[PET-OMAD-S (machine-learned potential)] tetragonal PtCuCaSi₂ (I-4m2), +1.2% (001) biaxial strain: lowest zone-center optical phonon frequency (negative if imaginary) = 83.32 cm^-1
[rVV10] Mo3S2Se4 (P-3m1): lowest zone-center optical phonon frequency (negative if imaginary) = 18.71 cm^-1
[r2SCAN] triclinic Mg₆SO₃Se₂ (P1), +3% (100) biaxial strain: lowest zone-center optical phonon frequency (negative if imaginary) = 78.97 cm^-1, ⟨ε∞⟩ = 3.987, mean long-wavelength refractive index = 1.997
[PBEsol] NbSi2 (Cmcm), +2.4% biaxial strain in the (001) plane, other dimensions held: lowest zone-center optical phonon frequency (negative if imaginary) = 89.10 cm^-1
[PBEsol] monoclinic Si₃C₂ (Cm), +0.8% (001) biaxial strain: lowest zone-center optical phonon frequency (negative if imaginary) = 154.2 cm^-1
[HSE06] trigonal HgLiRbF₆ (P312): lowest zone-center optical phonon frequency (negative if imaginary) = -724.8 cm^-1
[r2SCAN] orthorhombic SnSrO₃ (Cmcm): lowest zone-center optical phonon frequency (negative if imaginary) = 93.47 cm^-1, ⟨ε∞⟩ = 3.938, mean long-wavelength refractive index = 1.984
[r2SCAN] tetragonal CaSrO₂ (P4/mmm), P = 8 GPa: lowest zone-center optical phonon frequency (negative if imaginary) = 152.8 cm^-1, Tr(κL)/3 at 300 K = 16.46 W/mK, phonon thermal conductivity perpendicular to the c-axis at 300 K = 17.40 W/mK, κph ∥ c at 300 K = 14.59 W/mK, average lattice thermal conductivity of the isotopically pure crystal at 300 K = 16.68 W/mK
[LDA] trigonal Al₃NAs₂ (P3m1): lowest zone-center optical phonon frequency (negative if imaginary) = 62.56 cm^-1
[HSE06] Cd3ZnSe4 (Amm2), +1.2% shear strain between [010] and [100]: lowest zone-center optical phonon frequency (negative if imaginary) = 37.73 cm^-1
[PET-OMAD-S (machine-learned potential)] InGa3Al3N7 (R3m): lowest zone-center optical phonon frequency (negative if imaginary) = 58.65 cm^-1, Tr(κL)/3 at 300 K = 65.51 W/mK, phonon thermal conductivity perpendicular to the c-axis at 300 K = 82.80 W/mK, κph ∥ c at 300 K = 30.93 W/mK, average lattice thermal conductivity of the isotopically pure crystal at 300 K = 69.40 W/mK
[r2SCAN] tetragonal InLuYO₂ (I4mm): lowest zone-center optical phonon frequency (negative if imaginary) = 56.69 cm^-1
[rVV10] trigonal Sn₂NbS₂Se₄ (P3m1): lowest zone-center optical phonon frequency (negative if imaginary) = 21.40 cm^-1
[r2SCAN] orthorhombic Ni₅Mo (Cmmm), P = 2 GPa: lowest zone-center optical phonon frequency (negative if imaginary) = 170.7 cm^-1
[LDA] cubic AlMn (Pm-3m), +2% (111) biaxial strain: lowest zone-center optical phonon frequency (negative if imaginary) = 322.9 cm^-1
[r2SCAN] orthorhombic InYO₃, P = 1.5 GPa: lowest zone-center optical phonon frequency (negative if imaginary) = 40.89 cm^-1, ⟨ε∞⟩ = 4.214, mean long-wavelength refractive index = 2.053